reaction MoCp(CO)2(NO)* → MoCp(CO)(NO)* + CO* on Mo(321)
functional: rev-vdW-DF2
remark: this method puts whole depositions too far uphill
ΔE$_{rxn}$ (species adsorbed separately): -0.23 eV

dissociation of adsorbed OBO into adsorbed BO and O on Rh(111)
functional: rev-vdW-DF2
remark: not checked against measurements
ΔE$_{rxn}$ (species adsorbed separately): 0.48 eV

reaction Cu(iPr-amd)* + O* → Cu(CH3CH(CH3)NC(CH3)NC(CH3)CH3)* + OH* on Cu(111), iPr-amd: N,N'-diisopropylacetamidinate
functional: r2SCAN+rVV10//rev-vdW-DF2
remark: this method puts whole depositions too far uphill
ΔE$_{rxn}$ (species adsorbed separately): -0.54 eV

CHNH$_{2}$* decomposition to NH$_{2}$* + CH* on an Ni-terminated δ-Ni$_{2}$Si(100) slab with axes labelled so that b < a < c
functional: rev-vdW-DF2
remark: not checked against measurements
ΔE$_{rxn}$ (species adsorbed separately): -0.32 eV

GaN(0001) with H background coverage around the reaction site, reaction NH2* + H* → NH3(g) (recombinative desorption) at two neighbouring top atoms (Sc-NH2 and Ga-H), H on three top atoms in four, 1.05 nm² cell
functional: RPBE//r2SCAN+rVV10
remark: not checked against measurements; the surface rearranged as it relaxed
net reaction energy to the desorbed, separated products: 2.19 eV
energy change of reaction up to the adsorbed products: 1.15 eV
desorption energy of the volatile product: 1.04 eV

H-terminated Si(111) (one H per surface Si atom), etch step (*Si)GeH2(OH) → *SiH + GeH(OH)(g) (GeH(OH) leaving), 1.15 nm² cell
functional: rev-vdW-DF2//r2SCAN+rVV10
remark: not checked against measurements
reaction energy (to the adsorbed products, before desorption): 0.92 eV

CHCHCHCHC* → CHCHCHC* + CH* on N/Ti-terminated TiN(100)
functional: optB88-vdW//rev-vdW-DF2
remark: not checked against measurements
ΔE$_{rxn}$ (species adsorbed separately): 0.91 eV

amorphous Al$_{2}$O$_{3}$ with an unpassivated surface, ligand transfer O* + NbF5 → O-NbF4* + F*, which hands F to a top Al atom (originally bonded to 3 O), 1.11 nm² cell
functional: rev-vdW-DF2//r2SCAN+rVV10
remark: not checked against measurements; one patch of a glass that a learned potential made
reaction energy referenced to the separated reactants: -2.29 eV
reaction energy from the separated reactants to the product, at the best site found: -2.86 eV

H-covered Si(001)-2×1, reaction SiH3(g) + H* → SiH4(g) (abstraction by a radical) at a surface Ge atom next to Si, 2.36 nm² cell
functional: RPBE//r2SCAN+rVV10
remark: not checked against measurements
energy of the separated products relative to the separated reactants: -0.86 eV
E(adsorbed products) − E(separated reactants), before desorption: -0.69 eV
desorption energy of the volatile product: -0.17 eV

Nb(110) with its terrace covered by 3.3 Cl per nm², etch step *NbCl + *Cl → NbCl2(g) (the Nb is an adatom, and takes Cl from the terrace), 1.23 nm² cell
functional: RPBE//r2SCAN+rVV10
remark: not checked against measurements; its electronic state is in doubt
ΔE to the adsorbed final state, prior to desorption: 0.25 eV
energy of reaction forming the adsorbed product, lowest-energy structure found: -0.02 eV

non-crystalline HfAl$_{2}$O$_{5}$, reaction Al-O + NH3 → Al-NH2 + H-O of one molecule with one Al-O bond, at one 1.82 Å bond picked as typical, with the attacked Al bonded to 5 O, and the leaving O to 3 Al at angles of 98° and 132° to the bond
functional: r2SCAN+rVV10
remark: this method missed its lab check on reaction energies; a learned potential made the glass; other bonds change too; the search is unsure in glasses with a metal; the attacked bond doesn't fully break
overall reaction energy from the free gas molecule and guest-free glass to the product (negative if downhill): 1.50 eV

elementary step CH$_{3}$C(CH$_{2}$)N* + * → CH$_{3}$CN* + CH$_{2}$* on Si-terminated CoSi$_{2}$(111)
functional: optB88-vdW//rev-vdW-DF2
remark: not checked against measurements
ΔE$_{rxn}$ (species adsorbed separately): 0.82 eV